Calculated properties

When CrFe₅Pd₂ [I4/mmm, no. 139] is calculated with r²SCAN (remark: doubtful), the theoretical energy gap is 0.0 eV. We ran HSE on the MgLaZnIn (110) surface [F-43m, no. 216] (film 5.1 angstroms in thickness) and found that its theoretical energy gap is 0.0 eV. We ran HSE on W₃S₂Se₄ [P-6m2, no. 187] and found that its theoretical energy gap is 1.1 eV. When a (100)-oriented film of Y₂IrSi₂ (≈13-Å-thick layer with the outermost Y substituted by La, indices in the ordered crystal's lattice basis) is calculated with r²SCAN, the theoretical energy gap is 0.0 eV.